[BLYP] Ba4MgO5 (space group I4/m, tetragonal) (remark: doubtful: it includes the strain energy of another functional's geometry): formation energy = -2.54 eV per atom
[r2SCAN meta-GGA] Ag2ZnSiTe4 (space group I-4, tetragonal): formation energy = -0.23 eV per atom